hydroxylated monoclinic HfO2(-111), with 2.3 terminal OH and 2.3 bridging OH per nm², surface Hf atom (bonded to 6 O, and to N of the adsorbate; 1.5 Å below the adsorbate-free surface's top heavy atom) beside the adsorbed product of the step O-Hf(NEt2)3* + H2O → O-Hf(NEt2)2(OH)* + HNEt2 (earlier: Hf(NEt2)4 binds at O-H and loses NEt2 as HNEt2), coverage 0.76 per nm²; HSE06 ΔSCF on r2SCAN+rVV10 geometries (remark: its lab check passed, but had no case like this; the product may have lower forms; less sure for a transition metal in a compound); core-level Hf 4f7/2 binding-energy shift (relative to the substrate's own line): 0.14 eV